First-principles data

With PBE, we obtain for a neutral Zn vacancy in cadmium mercury zinc selenide (Cd2HgZnSe4) (#156) (simulation box of 32 atoms) a mean outward shift of the defect site's first shell of neighbours of -0.016 Å and a largest shift of a host atom of 0.261 Å.